Calculated properties

harmonic transition-state theory on r²SCAN+rVV10//rev-vdW-DF2 predicts that the reaction Ti(NH2)(Cp)* → Ti(Cp)* + NH2* on N/Ti-terminated TiN(100) (remark: the same calculation in rev-vdW-DF2 missed its lab check on barriers) has a log10 of the rate constant of the forward reaction in s⁻¹ at 200 °C of -5.3, a log10 of the rate constant of the forward reaction in s⁻¹ at 300 °C of -2.1, a log10 of the rate constant of the forward reaction in s⁻¹ at 400 °C of 0.2 and a common logarithm of the rate constant of the back reaction in s⁻¹ per site, at 300 °C and unit coverages of 10.6.
harmonic transition-state theory on r²SCAN+rVV10//rev-vdW-DF2 gives the reaction COH(a) → CO(a) + H(a) on Al-terminated γ-TiAl(110) (remark: the same calculation in rev-vdW-DF2 missed its lab check on barriers; the slab's lower magnetic state isn't used) a log10 of the rate constant of the forward reaction in s⁻¹ at 200 °C of 6.4, a log10 of the rate constant of the forward reaction in s⁻¹ at 300 °C of 7.6, a log10 of the rate constant of the forward reaction in s⁻¹ at 400 °C of 8.4 and a common logarithm of the rate constant of the back reaction in s⁻¹ per site, at 300 °C and unit coverages of -1.5.
harmonic transition-state theory on rev-vdW-DF2 gives the elementary step NCH$_{2}$CH$_{2}$N* → NCH$_{2}$CHN* + H* at the Al/Ni-terminated (110) surface of NiAl (remark: this method missed its lab check on barriers) a log10 of the rate constant of the forward reaction in s⁻¹ at 200 °C of 4.9, a log10 of the rate constant of the forward reaction in s⁻¹ at 300 °C of 6.3, a log10 of the rate constant of the forward reaction in s⁻¹ at 400 °C of 7.3 and a common logarithm of the rate constant of the back reaction in s⁻¹ per site, at 300 °C and unit coverages of 7.9.
harmonic transition-state theory on optB88-vdW//rev-vdW-DF2 predicts that the reaction (MeCp)* → cyclo[C(CH2)CHCHCHCH]* + H* on Rh(111) (remark: the same calculation in rev-vdW-DF2 missed its lab check on barriers) has a log10 of the rate constant of the forward reaction in s⁻¹ at 200 °C of 9.3, a log10 of the rate constant of the forward reaction in s⁻¹ at 300 °C of 10.0, a log10 of the rate constant of the forward reaction in s⁻¹ at 400 °C of 10.5 and a common logarithm of the rate constant of the back reaction in s⁻¹ per site, at 300 °C and unit coverages of 6.4.